First-principles data

1. Ni2MnGa (Fm-3m), +1.5% biaxial strain in the (111) plane: MACE-MPA-0 (machine-learned potential) strain energy 5.982 meV per atom, average in-plane stress (σ_xx + σ_yy)/2 (tensile > 0) 5.041 GPa
2. TiZrHf2O8 (P-42m, no. 111), (001)-plane biaxial strain: -1%: PET-OMAD-S (machine-learned potential) strain energy 2.797 meV per atom, average in-plane stress (σ_xx + σ_yy)/2 (tensile > 0) -4.338 GPa
3. NbTa3N4O4 (Cm, no. 8), +3% equibiaxial strain in (001), other strain components zero: vdW-DF-C09 strain energy 38.73 meV per atom, average in-plane stress (σ_xx + σ_yy)/2 (tensile > 0) 14.31 GPa
4. MoHfLi2O6 (R3, no. 146), -0.5% strain applied along the [0001] axis: GGA-PBEsol strain energy 0.196 meV per atom, σ (uniaxial, tension positive) -0.986 GPa
5. MnLiF3 (R-3, no. 148), (11-20)-plane biaxial strain: -1%: PET-OMat-S (machine-learned potential) strain energy 0.622 meV per atom, average in-plane stress (σ_xx + σ_yy)/2 (tensile > 0) -0.846 GPa
6. Ga2PSb (R3m, no. 160), (11-20)-plane biaxial strain: -3.6%: PET-MAD-S 1.6 (machine-learned potential) strain energy 28.14 meV per atom, average in-plane stress (σ_xx + σ_yy)/2 (tensile > 0) -5.296 GPa
7. CuAgS (Cmcm, no. 63), (100)-plane biaxial strain: +2.25%: GGA-PBEsol strain energy 2.406 meV per atom
8. wurtzite ZnS, (0001)-plane biaxial strain: +2%: Stillinger-Weber (force field) strain energy 4.481 meV per atom, average in-plane stress (σ_xx + σ_yy)/2 (tensile > 0) 1.860 GPa